Computed values

When Si3GeSn2 (I-4m2) (at 3 GPa) is calculated with HSE06@PBE, the calculated smallest direct gap is 0.813 eV. When O4 Si1 Zr1 (P-4m2) is calculated with PBE (remark: doubtful: it includes the strain energy of another functional's geometry), the formation energy is -2.5 eV/atom. As measured, O4 Si1 Zr1 (zircon, I41/amd) has a formation enthalpy of -2033.4 kJ/mol. We ran LDA on As3 In6 N2 Sb1 (P3m1) (-3% axial strain in the [11-20] direction) and found that its calculated band gap is 0.0 eV. When Mo4GaAlC2 (P-6m2) is calculated with PBE, the density of states within about 0.2 eV of the Fermi level is 0.543 states/eV per atom. When S1 Ta1 Te1 (F-43m) (lattice fixed to that of ReSTe) is calculated with PBE (remark: doubtful: the average over energy may be far from the value at the Fermi level itself, and can even change the other way), the density of states within about 0.4 eV of the Fermi level is 0.655 states/eV per atom. We ran PET-OMAD-S (machine-learned potential) on Ruddlesden-Popper Sr2SnO4 (I4/mmm) and found that its volume is 15 Å³/atom. We ran PBE+D4 on InGaN2 (R-3m) (remark: without LO-TO splitting) and found that its highest zone-center phonon frequency is 565 cm-1. We ran WC on Ge2 Pb1 Sn1 Te5 (P3m1) and found that its density of states within about 0.2 eV of the Fermi level is 0.497 states/eV per atom. When Co1 Cu2 Ni4 Pt1 (P3m1) is calculated with PBEsol, the volume is 11 Å³/atom. We ran LDA on B4 Ga1 N4 P1 (R3m) and found that its calculated band gap is 0.0 eV. When Br1 Cl2 Cs1 Pb1 (P4/mmm) (-3% [100] uniaxial strain, lateral dimensions fixed) is calculated with PBE, the lowest optical phonon at the zone centre (negative if imaginary) is -39.93 cm⁻¹. When Y2AlInN4 (R3m) is calculated with PBEsol, the hole mass (harmonic mean over directions) is 0.613 m_e, the shear modulus (Hill average) is 94.18 GPa, the Young's modulus (Hill average) is 241.2 GPa, the elastic constant C11 is 316.3 GPa and the elastic constant C12 is 134.1 GPa.